Simulation summary

compound	space group	case	theory	remark	result	measured
AlGaP2	P3m1	in the GaAlAs2 lattice	PET-OMAD-S (machine-learned potential)	-	G_Hill 40.28 GPa; Hill Young's modulus EH 94.28 GPa; elastic modulus C11 105.7 GPa; elastic modulus C12 24.57 GPa; elastic modulus C13 13.11 GPa; elastic modulus C33 115.9 GPa	-
Ni4TaTi	F-43m	-	MACE-MPA-0 (machine-learned potential)	-	G_Hill 91.97 GPa; Hill Young's modulus EH 240.0 GPa; elastic modulus C11 299.6 GPa; elastic modulus C12 157.2 GPa; elastic modulus C44 109.2 GPa	-
Nb3Ta4C7	R-3m	-	PET-MAD-S 1.6 (machine-learned potential)	-	G_Hill 131.7 GPa; Hill Young's modulus EH 332.6 GPa; elastic modulus C11 402.5 GPa; elastic modulus C12 121.0 GPa; elastic modulus C13 177.7 GPa; elastic modulus C33 343.8 GPa	-
InAlGa2Se6	Cm	-	MACE-MPA-0 (machine-learned potential)	-	G_Hill 18.05 GPa; Hill Young's modulus EH 47.82 GPa; Hill-averaged Poisson ratio 0.325; speed of sound (longitudinal, polycrystalline) 3.692 km s⁻¹; polycrystalline transverse sound velocity 1.882 km s⁻¹; elastic-constant Debye temperature TD 215.9 K	-
Cu2As2O7	C2	-	SevenNet-l3i5 (machine-learned potential)	not the ground state	G_Hill 26.32 GPa; Hill Young's modulus EH 68.25 GPa	-
GaInAl3N5	R3m	-	SevenNet-l3i5 (machine-learned potential)	-	G_Hill 108.4 GPa; Hill Young's modulus EH 282.6 GPa; elastic modulus C11 420.5 GPa; elastic modulus C12 164.2 GPa; elastic modulus C13 116.1 GPa; elastic modulus C33 526.7 GPa	-
Al2CuRu	Cmme	-	MACE-MPA-0 (machine-learned potential)	-	G_Hill 60.11 GPa; Hill Young's modulus EH 160.5 GPa	-
HfBa2Te4	I4/mmm	-	PBE	-	G_Hill 16.82 GPa; Hill Young's modulus EH 44.18 GPa; elastic modulus C11 75.65 GPa; elastic modulus C12 20.26 GPa; elastic modulus C13 23.77 GPa; elastic modulus C33 67.76 GPa	-
hexagonal-diamond Ge	P6_3/mmc	-	GFN1-xTB (tight binding)	-	G_Hill 31.53 GPa; Hill Young's modulus EH 82.24 GPa; elastic modulus C11 115.7 GPa; elastic modulus C12 54.46 GPa; elastic modulus C13 40.16 GPa; elastic modulus C33 128.1 GPa	Ge (Fd-3m): shear modulus = 52 GPa (300 K), Young's modulus = 130 GPa
wurtzite CdS	P63mc	-	PBE	-	G_Hill 17.08 GPa; Hill Young's modulus EH 46.31 GPa; elastic modulus C11 77.66 GPa; elastic modulus C12 44.55 GPa; elastic modulus C13 37.84 GPa	shear modulus = 15 GPa, Young's modulus = 42 GPa (hexagonal, 293 K, polycrystal average from single-crystal data), C11 = 84.32 GPa (hexagonal, single crystal), C12 = 58.1 GPa (hexagonal, single crystal), C13 = 46.2 GPa (single crystal, 298 K)
SnSi4C5	I-4m2	-	MACE-MPA-0+D3(BJ) (machine-learned potential)	-	G_Hill 127.2 GPa; Hill Young's modulus EH 316.6 GPa; elastic modulus C11 422.4 GPa; elastic modulus C12 31.02 GPa; elastic modulus C13 156.2 GPa; elastic modulus C33 332.1 GPa	-
FeCdSSe	Cm	-	SevenNet-l3i5 (machine-learned potential)	doubtful	G_Hill 11.47 GPa; Hill Young's modulus EH 32.23 GPa; frequency of the highest optical mode at Γ in the computed cell 280.6 cm⁻¹; Hill-averaged Poisson ratio 0.405; speed of sound (longitudinal, polycrystalline) 3.907 km s⁻¹; polycrystalline transverse sound velocity 1.563 km s⁻¹	-
Cd2SeTe	P-4m2	-	PBEsol	-	G_Hill 14.88 GPa; Hill Young's modulus EH 40.38 GPa; relative total energy (P3m1 phase taken as zero) -5.71 meV atom⁻¹; Hill-averaged Poisson ratio 0.357; speed of sound (longitudinal, polycrystalline) 3.394 km s⁻¹	-
MoCrN2	P3m1	-	SevenNet-0 (machine-learned potential)	-	G_Hill 65.68 GPa; Hill Young's modulus EH 184.1 GPa; elastic modulus C11 389.3 GPa; elastic modulus C12 236.9 GPa; elastic modulus C13 234.8 GPa; elastic modulus C33 685.3 GPa	-
K3As	P63/mmc	on the lattice of K3P	PBEsol	-	G_Hill 8.49 GPa; Hill Young's modulus EH 22.09 GPa; elastic modulus C11 33.26 GPa; elastic modulus C12 16.65 GPa; elastic modulus C13 6.72 GPa	-
Nb3HfN4	Imm2	-	PET-OMat-S (machine-learned potential)	-	G_Hill 159.8 GPa; Hill Young's modulus EH 408.2 GPa; Hill-averaged Poisson ratio 0.277; speed of sound (longitudinal, polycrystalline) 7.350 km s⁻¹; polycrystalline transverse sound velocity 4.080 km s⁻¹; elastic-constant Debye temperature TD 606.6 K	-